Within DFT-r2SCAN, a (110)-oriented monoclinic titanium niobium oxide Ti2NbO5 surface in C2/m, monoclinic is found to have a work function of 3.6 eV.

a (112)-oriented orthorhombic ThOs2SiC surface in Cmcm, orthorhombic was studied in DFT-r2SCAN, where its work function equals 4.0 eV.

Within DFT-r2SCAN, the (01-12) surface of trigonal Ti3Ni4Ga2 intermetallic in P-3m1, trigonal (ISPIN = 1) is found to have a work function of 3.8 eV.

Within RPBE, the (211) surface of orthorhombic CuIn intermetallic in Pnma, orthorhombic is found to have a work function of 4.0 eV.

The (100) surface of orthorhombic HfPdCu2 intermetallic in Pmmn, orthorhombic was studied in DFT-r2SCAN, where its work function equals 4.5 eV.

The (001) surface of orthorhombic TaNb2Ru3 intermetallic in Pmma, orthorhombic was studied in DFT-r2SCAN, where its work function equals 4.5 eV.

a (010)-oriented monoclinic titanium tantalum carbide Ti5TaC5 surface in C2/m, monoclinic was studied in DFT-r2SCAN, where its work function equals 3.8 eV.

a (100)-oriented orthorhombic Ga surface in Cmce, orthorhombic was studied in DFT-r2SCAN, where its work function equals 4.5 eV. In the lab, Ga (Cmce) shows a work function of 4.1 eV.

Within DFT-PBEsol, a (010)-oriented orthorhombic CuPSe surface in Pnma, orthorhombic is found to have a work function of 5.1 eV.

The (10-11) surface of rhombohedral Ru2Ir5 intermetallic in R-3m, rhombohedral was studied in DFT-r2SCAN, where its work function equals 5.3 eV.

The (001) surface of tetragonal Mg4Ag5In intermetallic in P4/mmm, tetragonal was studied in DFT-r2SCAN, where its work function equals 4.2 eV.

Within DFT-PBEsol, a (130)-oriented orthorhombic zirconium zinc nitride Zr3ZnN surface in Cmcm, orthorhombic is found to have a work function of 3.8 eV.